First-principles data

HSE gives Ba4Ga8PSe15 (space group P2) a unit-cell parameter a of 6.311 Å, a lattice constant b of 23.00 Å and a unit-cell parameter c of 6.479 Å.

r²SCAN predicts that vanadium on the niobium site (site 1 of 2) in orthorhombic TiNb3Mo4 (space group Pmmm) (1 in 12) has a unit-cell parameter a of 3.196 Å, a lattice constant b of 4.511 Å, a unit-cell parameter c of 9.034 Å, a mean distance between the dopant and its 8 nearest neighbours of 2.733 Å and a ΔV_atom/V_atom of -0.874 %.